Task: estimate the r2SCAN+rVV10 with HSE06 band edges result for Ir(001) on a wurtzite-type BeO(10−10) substrate.
Answer: φBn 5.85 eV

Q: What does r2SCAN with HSE06 band edges give for the BP(110)/Sc interface (remark: this method failed a lab check: a barrier's change between two contacts on one III–V crystal; this method failed a lab check: a barrier's change between two nitrides or other such compounds on Si or Ge)?
A: The φBn is 1.27 eV and the φBp is 0.674 eV.

Q: What does r2SCAN+rVV10 with HSE06 band edges give for Ni(111) on a zircon-type HfSiO4(100) substrate?
A: The φBn is 2.88 eV.

Task: estimate the r2SCAN+rVV10 with HSE06 band edges result for SnO2(100) (P42/mnm) with a TiC(100) (Fm-3m) overlayer (remark: this method failed a lab check: a barrier's change between two metals on one substrate).
Answer: φBn -0.0381 eV and φBp 2.89 eV

Q: What does r2SCAN+rVV10 with HSE06 band edges give for Fm-3m Pb(111) on P-3m1 MgI2(0001) (remark: this method failed a lab check: a barrier's change between two metals on one substrate)?
A: The φBn is 0.988 eV and the φBp is 3.15 eV.

Q: What does r2SCAN+rVV10 with HSE06 band edges give for Si3N4(10-10) (P63/m) with a V3B4(001) (Immm) overlayer (remark: this method failed a lab check: a barrier's change between two metals on one substrate)?
A: The φBn is 3.25 eV and the φBp is 2.54 eV.

Task: estimate the r2SCAN+rVV10 with HSE06 band edges result for Cu2SnS3(010) (Cc) with an YRh2(110) (Fd-3m) overlayer (remark: this method failed a lab check: a barrier's change between two metals on one substrate).
Answer: φBn 0.0803 eV and φBp 0.522 eV

Q: What does r2SCAN+rVV10 with HSE06 band edges give for Na2Te(110) (Fm-3m) with a PtGe2(110) (Pnnm) overlayer (remark: this method failed a lab check: a barrier's change between two metals on one substrate)?
A: The φBn is 1.25 eV and the φBp is 1.47 eV.

Q: What does r2SCAN+rVV10 with HSE06 band edges give for ZnSb2O6(100) (P42/mnm) with an Ag3Sn(001) (Pmmn) overlayer (remark: this method failed a lab check: a barrier's change between two metals on one substrate)?
A: The φBn is -0.268 eV and the φBp is 3.08 eV.

Task: estimate the r2SCAN+rVV10 with HSE06 band edges result for AlAs(110) (F-43m) with a Zr3Te(110) (I-4) overlayer (remark: this method failed a lab check: a barrier's change between two metals on one substrate).
Answer: φBn 0.413 eV and φBp 1.57 eV

Q: What does r2SCAN+rVV10 with HSE06 band edges give for ZnSnAs2(110) (I-42d) with a Ti(10-11) (P63/mmc) overlayer (remark: this method failed a lab check: a barrier's change between two metals on one substrate)?
A: The φBn is 0.145 eV and the φBp is 0.498 eV.

Task: estimate the r2SCAN+rVV10 with HSE06 band edges result for GaN(0001)A (P63mc) with a Ti8C5(0001) (R-3m) overlayer, coincidence cell 2 (remark: this method failed a lab check: a barrier's change between two metals on one substrate).
Answer: φBn 1.55 eV and φBp 1.65 eV

Q: What does r2SCAN+rVV10 with HSE06 band edges give for the 1L-HfS2/Ti2CCl2 interface (remark: this method failed a lab check: a barrier's change between two contacts, against spectra)?
A: The φBn is 0.253 eV and the φBp is 1.80 eV.

Task: estimate the r2SCAN with hybrid band edges result for a 4H-SiC channel with an a-Si0.6Y0.4O1.1N0.47 dielectric (remark: a learned potential made the glass; this method failed a lab check: barrier for electrons).
Answer: CBO (insulator relative to the semiconductor) 1.88 eV

Q: What does r2SCAN+rVV10 with HSE06 band edges give for BeS(110) (F-43m) with a LiPd(10-11) (P-6m2) overlayer (remark: this method failed a lab check: a barrier's change between two metals on one substrate)?
A: The φBn is 1.44 eV and the φBp is 2.64 eV.

Q: What does r2SCAN+rVV10 with HSE06 band edges give for LaOCl(001) (P4/nmm) with a C(0001) (P63/mmc) overlayer (remark: this method failed a lab check: a barrier's change between two metals on one substrate)?
A: The φBn is 1.86 eV and the φBp is 3.75 eV.

Task: estimate the r2SCAN+rVV10 with HSE06 band edges result for CaO(100) (Fm-3m) with a TiAl(101) (P4/mmm) overlayer (remark: this method failed a lab check: a barrier's change between two metals on one substrate).
Answer: φBn 1.68 eV and φBp 3.64 eV

Q: What does r2SCAN with HSE06 band edges give for the CdSe(10-10)/TaN interface (remark: this method failed a lab check: a barrier's change between two contacts on one III–V crystal; this method failed a lab check: a barrier's change between two nitrides or other such compounds on Si or Ge)?
A: The φBn is -0.155 eV and the φBp is 1.57 eV.

Task: estimate the r2SCAN+rVV10 with HSE06 band edges result for Ag3AsSe3(11-20) (R3c) with a RuAl(110) (Pm-3m) overlayer (remark: this method failed a lab check: a barrier's change between two metals on one substrate).
Answer: φBn 0.980 eV and φBp 0.367 eV

Q: What does r2SCAN+rVV10 with HSE06 band edges give for Cs2TeCl6(111) (Fm-3m) with an Al(111) (Fm-3m) overlayer (remark: this method failed a lab check: a barrier's change between two metals on one substrate)?
A: The φBn is 1.40 eV and the φBp is 1.79 eV.

Q: What does r2SCAN+rVV10 with HSE06 band edges give for HfO2(111) (P21/c) with a TaRu(111) (P4/mmm) overlayer (remark: this method failed a lab check: a barrier's change between two metals on one substrate)?
A: The φBn is 1.23 eV and the φBp is 4.44 eV.

Task: estimate the r2SCAN+rVV10 with HSE06 band edges result for KMgF3(100) (Pm-3m) with an Ag(100) (Fm-3m) overlayer (remark: this method failed a lab check: a barrier's change between two metals on one substrate).
Answer: φBn 3.97 eV and φBp 5.83 eV

Q: What does r2SCAN with HSE06 band edges give for the CdS(10-10)/NbSi2 interface (remark: this method failed a lab check: a barrier's change between two contacts on one III–V crystal; this method failed a lab check: a barrier's change between two nitrides or other such compounds on Si or Ge)?
A: The φBn is 0.0714 eV and the φBp is 2.09 eV.

Q: What does r2SCAN+rVV10 with HSE06 band edges give for Ca3PN(110) (Pm-3m) with a Ti(10-10) (P63/mmc) overlayer (remark: this method failed a lab check: a barrier's change between two metals on one substrate)?
A: The φBn is 0.124 eV and the φBp is 1.49 eV.